With r2SCAN+rVV10, we obtain for orthorhombic TaRuP (Pnma) a ΔH_f of -0.9 eV atom⁻¹. Calculations on rhombohedral lanthanum scandate (LaScO3) (R-3c) with HSE06 yield a ΔH_f of -3.7 eV atom⁻¹. With r2SCAN, we obtain for orthorhombic HgZn3O4 (Pmn21) a ΔH_f of -1.3 eV atom⁻¹. With HSEsol, we obtain for tetragonal rubidium tetraperoxoniobate (Rb3Nb(O2)4) (I-42m) a ΔH_f of -1.5 eV atom⁻¹. As measured, V3O7 (C2/c) has a formation enthalpy of -2327.9 kJ/mol (298 K). Calculations on monoclinic trivanadium heptoxide (V3O7) (C2/c) with r2SCAN+U yield a ΔH_f of -2.3 eV atom⁻¹. With r2SCAN, we obtain for orthorhombic ThFe3Al2 (Cmmm) a ΔH_f of -0.2 eV atom⁻¹. Calculations on Ba24Ge7O36(PO4) (I-4m2) with r2SCANh yield a ΔH_f of -2.7 eV atom⁻¹. Calculations on NaCl-type scandium bismuthide with r2SCAN yield a ΔH_f of -0.8 eV atom⁻¹. Calculations on Ni2Si3 (Pnma) with r2SCAN yield a ΔH_f of -0.2 eV atom⁻¹. Calculations on Pd32C (P-43m) (no spin) with r2SCAN yield a ΔH_f of 0.0 eV atom⁻¹. Calculations on ScNi2In2 (P-3m1) with r2SCAN yield a ΔH_f of -0.4 eV atom⁻¹. With r2SCAN, we obtain for monoclinic Sr16ErSc15O40 (Cm) a ΔH_f of -3.4 eV atom⁻¹. With r2SCAN, we obtain for monoclinic Cu2Hg3S4 (P21/c) a ΔH_f of -0.2 eV atom⁻¹. Calculations on cubic LiSc2Os (Fm-3m) with r2SCAN+rVV10 yield a ΔH_f of -0.3 eV atom⁻¹. With r2SCAN, we obtain for tetragonal TlAg16Mg7O32 (I-4) a ΔH_f of -0.8 eV atom⁻¹. With HSE06, we obtain for orthorhombic CaLu2O4 (Pnma) a ΔH_f of -3.4 eV atom⁻¹. With r2SCAN, we obtain for Hf2SiAs3 (P-4m2) a ΔH_f of -0.8 eV atom⁻¹. With r2SCAN, we obtain for orthorhombic Mn2Ir (Cmcm) a ΔH_f of -0.4 eV atom⁻¹. With r2SCAN, we obtain for NbNiSi (Pnma) a ΔH_f of -0.8 eV atom⁻¹. With r2SCAN+rVV10, we obtain for tetragonal LiTcSn4 (I4/mcm) a ΔH_f of -0.1 eV atom⁻¹. Calculations on trigonal Re3Se7Br7 (P31c) with r2SCAN+rVV10 yield a ΔH_f of -0.4 eV atom⁻¹. With r2SCAN, we obtain for trigonal HfZr2C3 (P-3m1) a ΔH_f of -1.0 eV atom⁻¹. Calculations on tetragonal Zn4BeS5 (I-4m2) with r2SCAN yield a ΔH_f of -1.0 eV atom⁻¹. With r2SCAN, we obtain for orthorhombic Fe5Co6Si (Immm) a ΔH_f of -0.3 eV atom⁻¹.